1. gas-phase reaction GaCl2(NHiPr) → GaCl2(NH2) + propene: CCSD(T)//PBE0-D3(BJ) (remark: not checked against measurements) reaction enthalpy at 298 K 67.9 kJ/mol
2. H-terminated diamond(111) (one H per surface C atom), band of the C-H stretch of CH bonded to three C (3 modes per cell) at the reacting site after the step C-H* + SiMe3(NMe2) → C-SiMe3* + HNMe2, simulation cell of 0.9 nm²: rev-vdW-DF2 (remark: not checked against measurements; the product may have lower forms) infrared intensity (per cell, field normal to the surface) 0.0 km/mol
3. the gas-phase dissociation SnMe3(CH2Ph) → SnMe3 + CH2Ph: B2GP-PLYP-D3(BJ)//ωB97X-D3(BJ) (remark: not checked against measurements; spin-contaminated) bond dissociation energy at 0 K 2.70 eV
4. trigonally bonded (sp²) a-BN, one He atom, at rest in the lowest-energy site of one cell, centered 3.14 Å from the nearest atom of the pristine glass, shortest contact He–B 3.14 Å: r2SCAN+rVV10 (remark: the glass is a bond-switching model) Bader charge of He -0.01 e, largest displacement of an atom of the glass 0.01 Å, strain energy of the glass 0.00 eV